Simulation summary

* Pb₆SnS₃Se₄ (P1), neutral vacant Pb site (site 2 of 6), 28-atom supercell, referenced to the pure elements: LDA (remark: doubtful: it includes the strain energy of another functional's geometry) ΔE_f 1.73 eV
* CaCu₂O₃ (Pmmn): MS-B86bl electronic DOS in a window of about ±0.4 eV centered on the Fermi energy 0.274 states/eV per atom
* Cd3Zn2SeTe4 (Cm): HSE06 calculated bandgap 1.43 eV
* YScIr (Pnma), (001) surface, 4.3 Å film: HSE06 (remark: doubtful: it includes the strain energy of another functional's geometry) surface energy γ 0.89 J/m^2
* Cs₂AgPbCl₆ (I4/m), Te replacing Cl (site 1 of 2), 1/18 substitution: PBEsol electronic DOS in a window of about ±0.4 eV centered on the Fermi energy 0.302 states/eV per atom
* Sc₆Ir₅ (Immm): r2SCAN+SOC electronic DOS in a window of about ±0.4 eV centered on the Fermi energy 0.405 states/eV per atom
* Ga₂₃GeSe₁₂S₁₂ (P31m): r2SCAN+D3(BJ) (remark: doubtful) highest spin magnetic moment among all atomic sites 0.051 μ_B
* Cr₂GaSe₄ (Fd3̄m), neutral Se self-interstitial, supercell of 28 atoms: LDA electronic DOS in a window of about ±0.4 eV centered on the Fermi energy 0.320 states/eV per atom, spin polarization around the Fermi energy 15.39 %, total spin magnetic moment of the cell 24.49 μ_B, highest spin magnetic moment among all atomic sites 3.382 μ_B